Computed values

Compound	Space group	Functional	B_0 [GPa]	experiment
BaHfF6 (barium hexafluorohafnate)	R-3m, No. 166	r2SCAN meta-GGA	56	-
Nb (niobium)	Cccm, No. 66	r2SCAN meta-GGA	170	Nb (bcc, Im-3m): bulk modulus = 171 GPa